Computed values

tetragonal Sr2Ti2P2OF2 (I4/mmm)
functional: SevenNet-l3i5 (machine-learned potential)
formation energy: -2.40 eV per atom

tetragonal Pt8Sn (I4/mmm)
functional: DFT (PBEsol)
density of states within about 0.2 eV of the Fermi level: 0.986 states/eV per atom

tetragonal Cd2InVAs4 (I-4), +0.75% biaxial strain in the (001) plane
functional: HSE03
energy relative to the unstrained cell: 0.562 meV/atom
mean in-plane stress, positive in tension: 0.455 GPa

monoclinic Ge4S3Te (C2/m)
functional: PET-OMat-S (machine-learned potential)
bulk modulus: 53 GPa

trigonal Co7Ni2Cu (P3m1), -2.4% uniaxial strain along [0001]
functional: DFT (r2SCAN)
density of states within about 0.2 eV of the Fermi level: 0.678 states/eV per atom
spin polarisation near the Fermi level: -61.44 %
largest spin moment on one atom: 1.864 μB
energy relative to the unstrained cell: 7.096 meV/atom
uniaxial stress, positive in tension: -8.649 GPa

rhombohedral carbon disulfide (R-3c)
functional: r2SCAN+D3(BJ)
hole mass (harmonic mean over directions): 1.983 m_e

antifluorite magnesium germanide (Fm-3m), +2% uniaxial strain along [001]
functional: mTASK
median energy of the optical transitions: 4.369 eV

TiBr2I2 (Cmmm), +1.8% shear strain between [001] and [100]
functional: vdW-DF2
remark: doubtful: the gap is so narrow that the bands may be inverted
electron effective mass: 0.51 electron masses